compound	space group	functional	hyperbolic spectral bandwidth Δ(ħω) [eV]	average interband dielectric loss factor ε″ over the 800–2500 nm band
Sn7Pt2Sr3	Cmmm	r2SCAN meta-GGA	0.00	33